Formula	Case	Theory	Remark	Result
dangling bond of Si3≡Si• type near the Si(001)/Al2O3 interface	0.5 Å into the Si from interface 2, the lower (001) face of Si against Al2O3, total charge +1, reaction: Si-H + H on an anion → bare Si + H2	HSE06	one path at one site in one model; this method missed its lab check	energy of the initial state relative to the neutral dangling bond alone, H2 in the gas and a hole at the valence edge of Si -1.81 eV; energy of the transition state relative to the neutral dangling bond alone, H2 in the gas and a hole at the valence edge of Si 0.18 eV; energy of the final state relative to the neutral dangling bond alone, H2 in the gas and a hole at the valence edge of Si -0.09 eV
a Si dangling bond (backed by two Si and one O) near the interface of HfO2/SiO2 on Si(001)	0.5 Å into the Si from interface 4, the lower (001) face of Si against SiO2, total charge +1, reaction: Si-H + H in a bond of the channel → bare Si + H2	r2SCAN	one path at one site in one model; the same calculation in HSE06 missed its lab check	energy of the initial state relative to the neutral dangling bond alone, H2 in the gas and a hole at the valence edge of Si -0.47 eV; energy of the transition state relative to the neutral dangling bond alone, H2 in the gas and a hole at the valence edge of Si 0.72 eV; energy of the final state relative to the neutral dangling bond alone, H2 in the gas and a hole at the valence edge of Si -0.15 eV
near-interface dangling-bond defect on a Si atom bonded to three O atoms, in SiO2 on (001) silicon (model 2)	2.6 Å into the amorphous SiO2 from interface 1, total charge +1, reaction: Si-H + H on an anion → bare Si + H2	HISS	one path at one site in one model; the reactants have a lower arrangement; the same calculation in HSE06 missed its lab check	energy of the initial state relative to the neutral dangling bond alone, H2 in the gas and a hole at the valence edge of Si -1.15 eV